With HSE06 + spin-orbit coupling, we obtain for Al0.25Ga0.75As0.75P0.25/GaAs on GaAs(001) a conduction band lineup (GaAs measured from Al0.25Ga0.75As0.75P0.25) of -0.290 eV, a valence band lineup (Al0.25Ga0.75As0.75P0.25 measured from GaAs) of -0.213 eV, a calculated energy gap of Al0.25Ga0.75As0.75P0.25 of 1.807 eV and a calculated energy gap of GaAs of 1.304 eV.
With r2SCAN+rVV10, we obtain for fluorite-structured calcium fluoride (111) covered by silver (001) an interfacial separation of 2.65 Å.
Calculations on amorphous SiO2/largely crystalline HfO2 with an oxide layer of 50% Dy and 50% Po with r2SCAN with HSE06's opening (remark: a learned potential made the glass; 4f levels left out) yield a calculated band gap Eg of the slab of 3.846 eV.
Calculations on the P-4m2 Ga2AsP (112) [zincblende (110)]/I-42d copper aluminum diselenide (110) interface, coincidence cell 2 with HSE (remark: not checked against measurements) yield a valence band lineup (Ga2AsP measured from CuAlSe2) of 0.38 eV and a conduction band lineup (Ga2AsP measured from CuAlSe2) of -0.17 eV.
With r2SCAN+rVV10, we obtain for P-6m2 tungsten carbide (10-10) grown on Pbam lead zirconate (001) (remark: this method failed a lab check: work of separation) a separation work of 1.52 J m-2.
Calculations on amorphous niobium pentoxide/ML molybdenum disulfide with dielectric-dependent PBE0 (remark: a learned potential made the glass; this method failed its lab check) yield a calculated band-gap energy of the gate insulator of 5.268 eV.
With r2SCAN+rVV10, we obtain for I41/amd WB(001) on P-3m1 CaMg2As2(0001) (remark: this method failed a lab check: work of separation) a separation work of 1.29 J m-2.
With r2SCAN with hybrid band edges, we obtain for amorphous Hf0.9Al0.1O1.95/germanium (remark: a learned potential made the glass; this method failed its lab check) a CBO (Hf0.9Al0.1O1.95 relative to Ge) of 2.738 eV and a VBO (barrier for holes) of 2.711 eV.
With r2SCAN with hybrid band edges, we obtain for amorphous Ge0.5Hf0.5O1.45N0.36/gallium nitride (remark: a learned potential made the glass) a VBO (barrier for holes) of 0.482 eV.
Calculations on Bi on Ga2AsP(001) with r2SCAN with HSE06 band edges (remark: this method failed a lab check: a barrier's change between two contacts on one III–V crystal; this method failed a lab check: a barrier's change between two nitrides or other such compounds on Si or Ge) yield an electron Schottky barrier of 1.00 eV and a hole Schottky barrier of 0.80 eV.
Calculations on ML phosphorene contacted by titanium diselenide with r2SCAN+rVV10 with HSE06 band edges (remark: this method failed a lab check: a barrier's change between two contacts, against spectra) yield an electron Schottky barrier of 1.261 eV and a hole Schottky barrier of 0.256 eV.
Calculations on the P-3m1 CaZn2As2 (10-11)/P4_2/mnm manganese(II) fluoride (100) interface with r2SCAN+rVV10 with HSE06 band edges yield a valence band lineup (CaZn2As2 measured from MnF2) of 2.76 eV and a conduction band lineup (CaZn2As2 measured from MnF2) of -0.84 eV.
Calculations on Fm-3m NiO(100) on F-43m InP(100) with r2SCAN+rVV10 yield a separation work of 1.05 J m-2, a closest atomic contact across the interface of 2.21 Å and an interfacial dipole energy of -0.22 eV.
Calculations on W(110) on ScN(001) (rock salt structure) with r2SCAN+rVV10 with HSE06 band edges yield an electron Schottky barrier of -0.21 eV.
With r²SCAN, we obtain for Te in place of Ge at the interface of NiGe(101) on Ge(111) (1.79×10¹⁴ per cm²) (remark: an idealized interface; this method failed its lab check) an energy of the substitutional solute deep inside the Ge region, relative to the primary interface site of 2.55 eV, an energy at the substitutional site in the sixth Ge atomic layer relative to the main interface site of 2.37 eV, an energy at the substitutional site in the third Ge atomic layer relative to the main interface site of 1.64 eV, a site energy w.r.t. the main interface site (substitutional, 1st Ge atomic layer) of 1.20 eV, an energy with respect to the main interfacial site when replacing germanium in the first atomic layer of NiGe of 0.00 eV and a ΔE (substituting for Ge in bulk NiGe, relative to the main interface site) of 1.25 eV.
With HSE06 + spin-orbit coupling, we obtain for an InAlAs (In content 18.75%)/InGaAs (In content 31.25%) heterostructure, (001) orientation, at the in-plane lattice constant of InP a conduction band lineup (In0.3125Ga0.6875As measured from In0.1875Al0.8125As) of -0.740 eV, a valence band lineup (In0.1875Al0.8125As measured from In0.3125Ga0.6875As) of -0.425 eV, a calculated energy gap of In0.1875Al0.8125As of 1.753 eV and a calculated energy gap of In0.3125Ga0.6875As of 0.589 eV.
With r2SCAN+rVV10 with HSE06 band edges, we obtain for a film of I4/mcm copper dialuminide (211) on F-43m aluminum antimonide (110) (remark: this method failed a lab check: a barrier's change between two metals on one substrate) an electron Schottky barrier of 0.90 eV and a hole Schottky barrier of 0.65 eV.
With r²SCAN, we obtain for GdSi on CdSe(000-1) an interfacial energy of -0.86 J m-2.
With r2SCAN with HSE06 band edges, we obtain for Cd2SeTe (001) contacted by NbGa3 (remark: this method failed its lab check) an electron Schottky barrier of 0.05 eV and a hole Schottky barrier of 1.04 eV.
With r2SCAN+rVV10 with HSE06 band edges, we obtain for SrO-terminated cubic perovskite-structured strontium titanate (001) covered by gold (111) an electron Schottky barrier of 2.03 eV.
Calculations on Fe3Y on an amorphous alumina substrate with r²SCAN (remark: a learned potential made the glass; this method failed a lab check: effective work function on HfO₂) yield an EWF of 3.545 eV.
Calculations on P6222 NbSi2(10-11) on R-3m KLuS2(0001) with r2SCAN+rVV10 with HSE06 band edges (remark: this method failed a lab check: a barrier's change between two metals on one substrate) yield an electron Schottky barrier of 3.06 eV and a hole Schottky barrier of 0.22 eV.
Calculations on crystalline Ni3W on an amorphous zirconia substrate, with 4.5 O/nm² at the interface with r²SCAN (remark: a learned potential made the glass) yield a workfunction of the detached gate metal of 5.867 eV and an unrelaxed interfacial separation energy per unit area of 2.945 J m-2.
With r2SCAN+rVV10, we obtain for P21/m ZrTe3(001) on I4/m Ba2CaWO6(110) (remark: this method failed a lab check: work of separation) a separation work of 0.43 J m-2.